DFT results

The (C(O) + Y(Zr)) complex in monoclinic zirconium(IV) oxide [P21/c] (charge 0, spin 1/2, on the O site with 3 Zr at a mean 2.09 Å, about C1 symmetry, nucleus: Zr with 7 O at 2.07 to 2.26 Å, 3.12 Å from the atom with the most spin) was studied in DD-PBE0 on HSE06 geometries, where its quadrupole coupling eQVzz/h of ⁹¹Zr equals -40.3 MHz and its net spin on the atom (in its Voronoi cell) equals 0.009 electrons.

Within r²SCAN on HSE06 geometries, the (Al(Zr) + N(O)) complex in hafnium zirconate (HfZrO4) [Pc] (polar orthorhombic phase, Hf and Zr in alternate (001) planes, charge +3, spin 1/2, on the O site with 1 Hf and 2 Zr at a mean 2.11 Å, about C1 symmetry, nucleus: Zr with 7 O at 2.09 to 2.30 Å, 3.01 Å from the atom with the most spin) is found to have a quadrupole coupling eQVzz/h of ⁹¹Zr of 21.5 MHz and a net spin on the atom (in its Voronoi cell) of 0.003 electrons.